- Pb2ZrRuO6 (space group Fm-3m): RPBE electronic density of states near the Fermi level (within about 0.2 eV) 0.290 states/eV per atom, spin polarization around the Fermi energy -98.39 %, maximum atom-resolved spin moment 1.092 μB
- CoZnO2 (space group R-3m), started as C2/m: PBE (remark: doubtful) electronic density of states near the Fermi level (within about 0.2 eV) 0.728 states/eV per atom
- Cu3Au-type ScPt3: LDA electronic density of states near the Fermi level (within about 0.2 eV) 0.715 states/eV per atom, average Fermi velocity 3.788 10⁵ m/s
- MgZr2P3Cl (space group #123): RPBE electronic density of states near the Fermi level (within about 0.2 eV) 0.296 states/eV per atom
- Au3Ag3Sn2 (space group #38), -3.6% (001) biaxial strain: LDA electronic density of states near the Fermi level (within about 0.2 eV) 0.243 states/eV per atom, ⟨σ_∥⟩ (tension positive) -4.244 GPa
- Hf3TiAl2C2 (space group #156), +1.5% (10-10) biaxial strain: vdW-DF-C09 electronic density of states near the Fermi level (within about 0.2 eV) 0.324 states/eV per atom
- VSn2S6 (space group P-3m1), -3% uniaxial strain along [11-20], other dimensions held: LDA electronic density of states near the Fermi level (within about 0.2 eV) 0.249 states/eV per atom, spin polarization around the Fermi energy 83.39 %, maximum atom-resolved spin moment 1.321 μB
- ZrTaTi2Si4 (space group #25): revTPSS (remark: doubtful) electronic density of states near the Fermi level (within about 0.2 eV) 0.550 states/eV per atom
- FePt (space group Pm-3m), on the lattice of FeCo: PBEsol electronic density of states near the Fermi level (within about 0.2 eV) 1.314 states/eV per atom, average Fermi velocity 4.132 10⁵ m/s, spin polarization around the Fermi energy -34.39 %, elastic stiffness constant C11 338.6 GPa, elastic stiffness constant C12 579.6 GPa, elastic stiffness constant C44 262.3 GPa
- TiCu (space group P-6m2), at 7.5 GPa: PBEsol electronic density of states near the Fermi level (within about 0.2 eV) 0.972 states/eV per atom, average Fermi velocity 3.143 10⁵ m/s
- TaVS5 (space group #6): LDA electronic density of states near the Fermi level (within about 0.2 eV) 0.493 states/eV per atom
- TaW2Mo (space group #216): RPBE electronic density of states near the Fermi level (within about 0.2 eV) 0.405 states/eV per atom, average Fermi velocity 7.878 10⁵ m/s
- Sr2RuSnO6 (space group C2/m): PBEsol electronic density of states near the Fermi level (within about 0.2 eV) 0.488 states/eV per atom, spin polarization around the Fermi energy -99.20 %, maximum atom-resolved spin moment 1.371 μB
- TaN (space group #194), at the lattice parameters of MoN: optB86b-vdW electronic density of states near the Fermi level (within about 0.2 eV) 0.265 states/eV per atom, average Fermi velocity 4.912 10⁵ m/s
- In2AlNAs2 (space group #156): PBEsol electronic density of states near the Fermi level (within about 0.2 eV) 0.119 states/eV per atom
- Mn2Fe3 (space group #69), -3.6% (001) biaxial strain: PBEsol electronic density of states near the Fermi level (within about 0.2 eV) 1.236 states/eV per atom, spin polarization around the Fermi energy 31.69 %, maximum atom-resolved spin moment 1.958 μB, energy difference ΔE with respect to the unstrained lattice 48.63 meV atom⁻¹, ⟨σ_∥⟩ (tension positive) -22.16 GPa